First-principles data

We ran r²SCAN on monoclinic MnZrGeN3 (Pm) and found that its site magnetic moment (max.) is 3.90 μB, its magnetization is 0.00 T, its absolute value of the spin polarization at EF is 0.00 % and its energy advantage of parallel spin alignment over the best alternative arrangement is -280 meV per magnetic atom.
When TiIrSiO6 (P42nm) is calculated with r²SCAN+U, the site magnetic moment (max.) is 0.43 μB, the magnetization is 0.00 T and the energy advantage of parallel spin alignment over the best alternative arrangement is -5 meV per magnetic atom.